Calculated properties

- MgZn₃STe₃ (R3m): PET-OMat-S (machine-learned potential) (remark: without LO-TO splitting) ω_max(Γ) 305 cm-1
- Cd₂Pb₃S₃Se₂ (R3̄m): PET-OMat-S (machine-learned potential) (remark: without LO-TO splitting) ω_max(Γ) 233 cm-1
- BaAg2Ge3 (P6/mmm): PBEsol (remark: without LO-TO splitting) ω_max(Γ) 192 cm-1
- C₁₂H₁₆HgN₂S₈ (C2/m): rVV10 (remark: without LO-TO splitting) ω_max(Γ) 3122 cm-1
- LiHg2TlTe4 (I-42m): PBEsol+D3(BJ) (remark: without LO-TO splitting) ω_max(Γ) 384 cm-1
- Zr₃Si₅C₈ (P3m1): MACE-MPA-0 (machine-learned potential) (remark: without LO-TO splitting) ω_max(Γ) 732 cm-1
- IrNi₃ (C2/m): SevenNet-0 (machine-learned potential) (remark: without LO-TO splitting) ω_max(Γ) 266 cm-1
- LiCa5Hg5Sn (Imm2): MACE-MPA-0 (machine-learned potential) (remark: without LO-TO splitting) ω_max(Γ) 204 cm-1